HfNb₂N (space group P4/nmm), (001) biaxial strain, ε = +2% / r2SCAN / strain along the (001) plane normal: -1.876 %
LaFeGe₃ (space group I4mm), (001) biaxial strain, ε = -0.75% / r2SCAN / strain along the (001) plane normal: 0.578 %
TiPt₆Pd (space group P4/mmm), (001) biaxial strain, ε = -2% / r2SCAN / strain along the (001) plane normal: 2.403 %
ScInN₂ (space group P4/nmm), (001) biaxial strain, ε = -1.5% / r2SCAN / strain along the (001) plane normal: 1.289 %
ZnTiN2 (space group I-42d), +3% biaxial strain in the (001) plane / r2SCAN / strain along the (001) plane normal: -3.931 %
AgCuPS₄ (space group I-4), (001) biaxial strain, ε = -4.5% / r2SCAN / strain along the (001) plane normal: 7.426 %
Nb₂Pt (space group I4/mcm), (001) biaxial strain, ε = -1.6% / r2SCAN / strain along the (001) plane normal: 1.026 %
LaAgMo₂O₈ (space group I-4), (001) biaxial strain, ε = +3% / r2SCAN / strain along the (001) plane normal: -2.765 %